{"compound": "C6H5AlO6P2", "space_group": "P21/c", "method": "r2SCAN+rVV10", "electron density-of-states effective mass [m_e]": 5.2, "conduction-band effective DOS at 300 K [cm⁻³]": 3e+20, "energy difference between the first and second conduction bands [eV]": 0.00, "hole mass [m_e]": 8.2, "hole density-of-states effective mass [m_e]": 15, "effective density of states at the valence band edge at 300 K [cm⁻³]": 1.4e+21}
{"compound": "ScZn2SbO6", "space_group": "R3", "method": "r²SCAN", "electron density-of-states effective mass [m_e]": 0.35, "conduction-band effective DOS at 300 K [cm⁻³]": 5.1e+18, "energy difference between the first and second conduction bands [eV]": 2.13, "hole mass [m_e]": 4.2, "hole density-of-states effective mass [m_e]": 8.3, "effective density of states at the valence band edge at 300 K [cm⁻³]": 6e+20}
{"compound": "C15H15Br2Cu2N3O3", "space_group": "P-1", "method": "r2SCAN+rVV10", "electron density-of-states effective mass [m_e]": 9.2, "conduction-band effective DOS at 300 K [cm⁻³]": 7e+20, "energy difference between the first and second conduction bands [eV]": 0.00, "hole density-of-states effective mass [m_e]": 16, "effective density of states at the valence band edge at 300 K [cm⁻³]": 1.6e+21, "E(VB) − E(VB−1) [eV]": 0.03}
{"compound": "Nb4FeMnO12", "space_group": "P21", "method": "r2SCAN+U", "electron density-of-states effective mass [m_e]": 12, "conduction-band effective DOS at 300 K [cm⁻³]": 1e+21, "spacing of the two lowest conduction bands in the spin channel of the CBM [eV]": 0.00, "hole density-of-states effective mass [m_e]": 19, "effective density of states at the valence band edge at 300 K [cm⁻³]": 2.1e+21, "separation of the two highest valence bands in the VBM spin channel [eV]": 0.00}